1. RaB6 (Pm-3m): DFT (r2SCAN) κ$_{L}$ along the highest-κ direction at 300 K (r2SCAN, BTE) 46.64 W/m·K, r2SCAN gain in phonon thermal conductivity at 300 K with all elements monoisotopic 11.1 %
2. Cd3Te2Se (Imm2), temperature: 300: r2SCAN+rVV10 κ$_{L}$ along the highest-κ direction at 300 K (r2SCAN, BTE) 4.10 W/m·K, κ$_{L}$ (avg., isotopically pure, 300 K, r2SCAN-BTE) 3.94 W/m·K, four-phonon (4ph) share of scattering among the phonons responsible for heat transport at 300 K from the Peierls–Boltzmann equation in r2SCAN 29.1 %, MFP below which phonons contribute 50% of κ$_{lat}$ at 300 K (r²SCAN, BTE) 172.7 nm, phononic thermal conductivity κ$_{ph}$ parallel to the crystallographic a axis at 300 K from the BTE at the r2SCAN level 4.10 W/m·K, b-axis κ$_{l}$ at T = 300 K obtained by solving the BTE with the r²SCAN functional 3.65 W/m·K
3. SnCa$_{3}$Se$_{4}$ (R$\bar{3}$m, rhombohedral), temperature: 300: DFT (r2SCAN) κ$_{L}$ along the highest-κ direction at 300 K (r2SCAN, BTE) 1.71 W/m·K, κ$_{L}$ (avg., isotopically pure, 300 K, r2SCAN-BTE) 1.62 W/m·K, four-phonon (4ph) share of scattering among the phonons responsible for heat transport at 300 K from the Peierls–Boltzmann equation in r2SCAN 20.2 %, MFP below which phonons contribute 50% of κ$_{lat}$ at 300 K (r²SCAN, BTE) 5.0 nm, phononic thermal conductivity κ$_{ph}$ parallel to the crystallographic a axis at 300 K from the BTE at the r2SCAN level 1.71 W/m·K, b-axis κ$_{l}$ at T = 300 K obtained by solving the BTE with the r²SCAN functional 1.71 W/m·K
4. GaCdSbS (R3m, rhombohedral): DFT (r2SCAN) κ$_{L}$ along the highest-κ direction at 300 K (r2SCAN, BTE) 12.05 W/m·K